Calculated properties

Task: estimate the ωB97M-V//ωB97X-D3(BJ) result for gaseous TiF (name: titanium monofluoride).
Answer: Ti 4s component of the MO emptied upon vertical ionization 83 %, Ti 3d component of the MO emptied upon vertical ionization 10 %, share of the vertical-ionization hole orbital not accounted for by the isolated atoms' occupied shells 7 % and r<sub>rms</sub> (ionized orbital, vertical ionization) 1.9 Å

Task: estimate the ωB97M-V//ωB97X-D3(BJ) result for gaseous TiF(NH2) (name: amidofluorotitanium).
Answer: Ti 4s component of the MO emptied upon vertical ionization 48 %, Ti 3d component of the MO emptied upon vertical ionization 44 %, share of the vertical-ionization hole orbital not accounted for by the isolated atoms' occupied shells 5 % and r<sub>rms</sub> (ionized orbital, vertical ionization) 1.6 Å

Task: estimate the ωB97M-V//ωB97X-D3(BJ) result for gaseous TiF(NMe2) (name: (dimethylamido)fluorotitanium).
Answer: Ti 4s component of the MO emptied upon vertical ionization 46 %, Ti 3d component of the MO emptied upon vertical ionization 46 %, share of the vertical-ionization hole orbital not accounted for by the isolated atoms' occupied shells 5 % and r<sub>rms</sub> (ionized orbital, vertical ionization) 1.6 Å